* Ge2 Ni1 Pd1 (P2_1/m), (010) surface plane, 7.0 Å film: DFT-LDA (remark: doubtful: it includes the strain energy of another functional's geometry) surface energy 1.58 J/m2
* Hg1 Se2 Te1 Zn2 (P3m1), (11-20) surface plane, 8.4 Å film: BLYP+D3 (remark: doubtful: it includes the strain energy of another functional's geometry) surface energy 0.45 J/m2
* delafossite CuGaO2 (R-3m), (10-10) surface, 5.1 Å film: HSE06 hybrid DFT (remark: doubtful: it includes the strain energy of another functional's geometry) surface energy 1.30 J/m2
* V3W (Fm-3m), (110) surface, 4.3 Å film: DFT (PBEsol) surface energy 2.99 J/m2
* Al1 Cu2 Ir1 Sc4 (R-3m), (10-10) surface plane, 5.3 Å film: HSE06 hybrid DFT (remark: doubtful: it includes the strain energy of another functional's geometry) surface energy 1.64 J/m2
* Ga1 Pt3 (I4/mcm), (101) surface plane, 6.7 Å film: HSE06 hybrid DFT (remark: doubtful: it includes the strain energy of another functional's geometry) surface energy 1.66 J/m2
* Ba1 Ca1 Zn1 (I4mm), (100) surface plane, 13.5 Å film: PET-OMAD-S (machine-learned potential) surface energy 0.51 J/m2
* Cd3 S1 Se1 Te1 (Cc), (010) surface plane, 7.5 Å film: r2SCAN meta-GGA surface energy 0.30 J/m2
* Au1 Ni1 Sn3 (P2_1/c), (100) surface plane, 13.1 Å film: r2SCAN+rVV10 surface energy 0.62 J/m2
* Fe4Pt (I4/m), (110) surface, 9.2 Å film: r2SCAN meta-GGA surface energy 2.67 J/m2
* Mg1 S3 Zn2 (Cmc2_1), (100) surface plane, 17.4 Å film: LAK (remark: doubtful: it includes the strain energy of another functional's geometry) surface energy 0.53 J/m2
* B2 Ta2 W1 (P4/mbm), (100) surface plane, 18.2 Å film: r2SCAN meta-GGA surface energy 3.92 J/m2
* LaTa2Fe3 (P4/mmm), (110) surface, 4.3 Å film: PET-OMat-S (machine-learned potential) surface energy 1.45 J/m2
* Sn5 Te6 (C2/m), (110) surface plane, 6.2 Å film: HSEsol (remark: doubtful: it includes the strain energy of another functional's geometry) surface energy 0.21 J/m2
* Al3 Co1 Ta2 (P6_3/mmc), (10-10) surface plane, 4.4 Å film: EAM (force field) surface energy 1.34 J/m2
* Hf4 Sc1 Zn5 (P4/mmm), (110) surface plane, 9.2 Å film: PET-OMat-S (machine-learned potential) surface energy 1.55 J/m2
* Sc1 Ti3 (Pmmn), (001) surface plane, 5.2 Å film: HSE06 hybrid DFT (remark: doubtful: it includes the strain energy of another functional's geometry) surface energy 1.72 J/m2
* Ga1 Ni2 Pt1 (I-4m2), (100) surface plane, 7.5 Å film: PET-OMat-S (machine-learned potential) surface energy 1.82 J/m2
* Pt1 Sb1 Se1 (Pmn2_1), (010) surface plane, 10.3 Å film: MACE-MPA-0 (machine-learned potential) surface energy 1.13 J/m2
* URuB4 (Cmmm), (010) surface, 4.7 Å film: SevenNet-0 (machine-learned potential) surface energy 2.04 J/m2
* Pd5 Pt1 (P-6m2), (11-20) surface plane, 8.2 Å film: r2SCAN+SOC (remark: doubtful: it includes the strain energy of another functional's geometry) surface energy 1.83 J/m2
* Co1 Mo1 Nb2 (Fm-3m), (110) surface plane, 4.4 Å film: HISS (remark: doubtful: it includes the strain energy of another functional's geometry) surface energy 2.81 J/m2
* RuNi2Cu2 (R-3m), (10-11) surface, 4.4 Å film: r2SCAN meta-GGA surface energy 2.35 J/m2
* Cu1 Y3 Zn2 (P4/mmm), (101) surface plane, 13.2 Å film: DFT-LDA (remark: doubtful: it includes the strain energy of another functional's geometry) surface energy 1.47 J/m2